Calculated properties

Calculations on K3LaIrO6 (No. 167) with DFT-PBEsol yield a volume of 16.7 Å³ per atom.

With DFT-r2SCAN, we obtain for Mn2Pt2Cu3 (No. 12) a bulk modulus of 163 GPa.

With the study of adsorption in BEEF-vdW (on RPBE's structures), we obtain for the Pd2B (110) surface (No. 58) (slab: large) a spread of the adsorption energy of H over BEEF-vdW's ensemble of 0.10 eV, a spread of the adsorption energy of S over BEEF-vdW's ensemble of 0.11 eV and a spread of the adsorption energy of H less that of S over BEEF-vdW's ensemble of 0.15 eV.

With r2SCAN+rVV10, we obtain for the Ag2SnCl6 (10-14) surface (No. 148) a surface energy of 0.23 J/m².